First-principles data

- non-crystalline InGaZnO4 formed by cooling at 270 kelvin per picosecond, O atom (bonded to 2 Ga and 1 Zn at 1.83 to 1.96 Å), undefected host, quenched structure no. 3: LAK on r²SCAN geometries (remark: such values missed their lab check; a learned potential made the glass) oxygen-17 quadrupolar coupling C_Q 4.71 MHz